r2SCAN meta-GGA gives monoclinic Ce1 Ru1 Sn1 (space group C2/m) an elastic modulus c11 of 116 GPa, an elastic modulus c12 of 58.1 GPa, an elastic modulus c13 of 54.1 GPa, an elastic modulus c22 of 143 GPa, an elastic modulus c23 of 59.8 GPa and an elastic modulus c33 of 199 GPa.

r2SCAN meta-GGA predicts that cubic Ga1 Nb6 Ta1 (space group Pm-3) has an elastic modulus c11 of 278 GPa, an elastic modulus c12 of 127 GPa and an elastic modulus c44 of 67.9 GPa.

r2SCAN meta-GGA predicts that tetragonal Ag1 Ge4 Pt3 Sr2 (space group P-4m2) has an elastic modulus c11 of 158 GPa, an elastic modulus c12 of 55.8 GPa, an elastic modulus c13 of 86.7 GPa, an elastic modulus c33 of 150 GPa, an elastic modulus c44 of 43.8 GPa and an elastic modulus c66 of 21.9 GPa.

r2SCAN meta-GGA gives EuIr2Ge2 (space group I4/mmm) an elastic modulus c11 of 249 GPa, an elastic modulus c12 of 92.6 GPa, an elastic modulus c13 of 71.5 GPa, an elastic modulus c33 of 175 GPa, an elastic modulus c44 of 77.1 GPa and an elastic modulus c66 of 106 GPa.

r2SCAN meta-GGA predicts that monoclinic Cr1 Sc2 Si2 (space group C2/m) has an elastic modulus c46 of -1.8 GPa.

r2SCAN+rVV10 predicts that Rb4P2Se9 (space group C2/c) has an elastic modulus c44 of 5.5 GPa, an elastic modulus c55 of 10.5 GPa, an elastic modulus c66 of 9.5 GPa, an elastic modulus c15 of 0.0 GPa, an elastic modulus c25 of -1.1 GPa and an elastic modulus c35 of 2.9 GPa.

r2SCAN meta-GGA gives monoclinic As3 V4 (space group C2/m) an elastic modulus c46 of 19.2 GPa.

r2SCAN meta-GGA gives rhombohedral C3 N1 Nb6 (space group R3) an elastic modulus c15 of -1.6 GPa.

r2SCAN meta-GGA gives trigonal Ca2 Cu1 Ni3 Si2 (space group P3m1) an elastic modulus c11 of 219 GPa, an elastic modulus c12 of 76.3 GPa, an elastic modulus c13 of 27.5 GPa, an elastic modulus c33 of 124 GPa, an elastic modulus c44 of 22.4 GPa and an elastic modulus c14 of -0.2 GPa.

r2SCAN meta-GGA predicts that orthorhombic Ba5 Mg2 Zn1 (space group Pbam) has an elastic modulus c44 of 7.5 GPa, an elastic modulus c55 of 8.7 GPa and an elastic modulus c66 of 5.9 GPa.

r2SCAN+rVV10 predicts that monoclinic C18H12N2NiS2 (space group P2_1/c) has an elastic modulus c46 of 1.9 GPa.

r2SCAN+rVV10 predicts that triclinic C16H10CdCl2N10S2 (space group P-1) has an elastic modulus c24 of -1.1 GPa, an elastic modulus c25 of -0.1 GPa, an elastic modulus c26 of -2.1 GPa, an elastic modulus c34 of 3.2 GPa, an elastic modulus c35 of 3.6 GPa and an elastic modulus c36 of 6.2 GPa.

r2SCAN meta-GGA predicts that monoclinic Ir1 P1 Sb1 (space group P2_1/c) has an elastic modulus c11 of 305 GPa, an elastic modulus c12 of 82.8 GPa, an elastic modulus c13 of 86.5 GPa, an elastic modulus c22 of 379 GPa, an elastic modulus c23 of 74.3 GPa and an elastic modulus c33 of 321 GPa.

r2SCAN meta-GGA gives AuGe12Si16P3 (space group P1) an elastic modulus c11 of 171 GPa, an elastic modulus c12 of 39.4 GPa, an elastic modulus c13 of 45.9 GPa, an elastic modulus c22 of 178 GPa, an elastic modulus c23 of 38.9 GPa and an elastic modulus c33 of 170 GPa.

r2SCAN meta-GGA gives triclinic Mo1 V3 W3 (space group P-1) an elastic modulus c11 of 382 GPa, an elastic modulus c12 of 185 GPa, an elastic modulus c13 of 199 GPa, an elastic modulus c22 of 377 GPa, an elastic modulus c23 of 215 GPa and an elastic modulus c33 of 363 GPa.

r2SCAN meta-GGA gives monoclinic As2 Co2 N1 Sr2 (space group C2/m) an elastic modulus c46 of 8.2 GPa.

r2SCAN meta-GGA predicts that monoclinic Ge1 O8 Sr1 V2 (space group C2/m) has an elastic modulus c44 of 49.0 GPa, an elastic modulus c55 of 33.9 GPa, an elastic modulus c66 of 41.2 GPa, an elastic modulus c15 of -24.0 GPa, an elastic modulus c25 of -11.8 GPa and an elastic modulus c35 of -7.2 GPa.

r2SCAN+rVV10 gives tetragonal Ni5 S2 Sn1 (space group I4/mmm) an elastic modulus c11 of 161 GPa, an elastic modulus c12 of 58.2 GPa, an elastic modulus c13 of 38.2 GPa, an elastic modulus c33 of 60.0 GPa, an elastic modulus c44 of 23.1 GPa and an elastic modulus c66 of 85.9 GPa.

r2SCAN meta-GGA gives Y4PtGa3 (space group Imm2) an elastic modulus c44 of 47.1 GPa, an elastic modulus c55 of 36.2 GPa and an elastic modulus c66 of 68.5 GPa.

r2SCAN+rVV10 gives Ba5In2Sb6 (space group Pbam) an elastic modulus c44 of 21.8 GPa, an elastic modulus c55 of 21.9 GPa and an elastic modulus c66 of 22.8 GPa.

r2SCAN+rVV10 gives monoclinic Mo1 S6 V2 (space group C2/m) an elastic modulus c46 of 28.8 GPa.

r2SCAN meta-GGA predicts that orthorhombic Ni5 Sn1 Y12 (space group Immm) has an elastic modulus c11 of 100 GPa, an elastic modulus c12 of 32.5 GPa, an elastic modulus c13 of 44.8 GPa, an elastic modulus c22 of 97.9 GPa, an elastic modulus c23 of 37.5 GPa and an elastic modulus c33 of 107 GPa.

r2SCAN+rVV10 predicts that triclinic C18H12N2O4 (space group P-1) has an elastic modulus c24 of 0.8 GPa, an elastic modulus c25 of 0.6 GPa, an elastic modulus c26 of -1.3 GPa, an elastic modulus c34 of -0.5 GPa, an elastic modulus c35 of 4.3 GPa and an elastic modulus c36 of 1.4 GPa.

r2SCAN meta-GGA predicts that Sr2IrCuAl4 (space group Amm2) has an elastic modulus c44 of 28.2 GPa, an elastic modulus c55 of 30.6 GPa and an elastic modulus c66 of 66.5 GPa.

r2SCAN+rVV10 predicts that tetragonal Ag2HgI4 (silver mercuric iodide) (space group P-42m) has an elastic modulus c11 of 22.9 GPa, an elastic modulus c12 of 16.2 GPa, an elastic modulus c13 of 18.6 GPa, an elastic modulus c33 of 24.4 GPa, an elastic modulus c44 of 8.2 GPa and an elastic modulus c66 of 6.4 GPa.

r2SCAN+U predicts that MgMn2V4O12 (space group C2) has an elastic modulus c44 of 29.2 GPa, an elastic modulus c55 of 32.6 GPa, an elastic modulus c66 of 43.7 GPa, an elastic modulus c15 of 12.8 GPa, an elastic modulus c25 of -1.7 GPa and an elastic modulus c35 of -4.9 GPa.

r2SCAN meta-GGA gives monoclinic Al2 Au4 Mg3 (space group C2/m) an elastic modulus c11 of 152 GPa, an elastic modulus c12 of 72.9 GPa, an elastic modulus c13 of 55.6 GPa, an elastic modulus c22 of 153 GPa, an elastic modulus c23 of 52.5 GPa and an elastic modulus c33 of 172 GPa.

r2SCAN+U gives monoclinic La2 Mg1 Mn1 O6 (space group C2/m) an elastic modulus c44 of 64.0 GPa, an elastic modulus c55 of 101 GPa, an elastic modulus c66 of 37.8 GPa, an elastic modulus c15 of -9.6 GPa, an elastic modulus c25 of -7.5 GPa and an elastic modulus c35 of -10.7 GPa.

r2SCAN meta-GGA predicts that Y2Rh4IrB4 (space group Fmmm) has an elastic modulus c44 of 77.2 GPa, an elastic modulus c55 of 94.9 GPa and an elastic modulus c66 of 102 GPa.

r2SCAN+U predicts that rhombohedral Ba2 O12 Ta3 W1 (space group R-3m) has an elastic modulus c11 of 229 GPa, an elastic modulus c12 of 51.4 GPa, an elastic modulus c13 of 44.8 GPa, an elastic modulus c33 of 183 GPa, an elastic modulus c44 of 69.9 GPa and an elastic modulus c14 of 5.6 GPa.

r2SCAN meta-GGA predicts that rhombohedral C1 Pt1 Ti2 (space group R-3m) has an elastic modulus c11 of 360 GPa, an elastic modulus c12 of 131 GPa, an elastic modulus c13 of 121 GPa, an elastic modulus c33 of 431 GPa, an elastic modulus c44 of 74.0 GPa and an elastic modulus c14 of 40.9 GPa.

r2SCAN meta-GGA gives MnPd6Cu (space group P4/mmm) an elastic modulus c11 of 208 GPa, an elastic modulus c12 of 148 GPa, an elastic modulus c13 of 150 GPa, an elastic modulus c33 of 211 GPa, an elastic modulus c44 of 77.2 GPa and an elastic modulus c66 of 76.6 GPa.